Calculated properties

[N12] Zr4FeGa [P4/mcc], (110) surface, 9.1 Å film (remark: doubtful: it includes the strain energy of another functional's geometry): surface energy = 1.7 J/m²
[optB88-vdW] YMn₄Si₂ [Cmmm], (100) face, 9.6 Å film (remark: doubtful: it includes the strain energy of another functional's geometry): surface energy = 2.7 J/m²
[PET-OMAD-S (machine-learned potential)] Ba₅AgZn₄ [P4/mmm], (110) face, 11.3 Å film: surface energy = 0.3 J/m²
[TM] TiNb₂Zn₆ [P6/mmm], (101̄0) face, 6.3 Å film (remark: doubtful: it includes the strain energy of another functional's geometry): surface energy = 2.2 J/m²
[LDA] VZrCN [R-3m], (11-20) surface, 6.2 Å film (remark: doubtful: it includes the strain energy of another functional's geometry): surface energy = 2.8 J/m²
[HSE12] FePt₅Zn₄ [P4/mmm], (110) face, 7.9 Å film (remark: doubtful: it includes the strain energy of another functional's geometry): surface energy = 1.8 J/m²
[HSE06] Y3ScAg2 [P4/mmm], (101) surface, 6.8 Å film (remark: doubtful: it includes the strain energy of another functional's geometry): surface energy = 1.1 J/m²
[EAM (force field)] Au₃Ag [P6₃/mmc], (0001) face, 7.2 Å film: surface energy = 0.9 J/m²
[MACE-MPA-0 (machine-learned potential)] Sr₂Ca₄La [P3m1], (112̄0) face, 5.8 Å film: surface energy = 0.4 J/m²
[PBEsol] cuprite Cu₂O, (311) face, 6.4 Å film: surface energy = 0.9 J/m²
[MEAM (force field)] Mn₅Fe [Cmmm], (010) face, 10.6 Å film: surface energy = 1.6 J/m²
[PBEsol] Si₃C₂Ge [Pmn2₁], (110) face, 8.9 Å film: surface energy = 1.8 J/m²